## trigonal ordered GaTe0.5Se0.5 (#164), two-dimensional crystal, 1 layer
PET-OMAD-S+D3(BJ) (machine-learned potential) results
cleavage energy E_cl: 0.49 J/m^2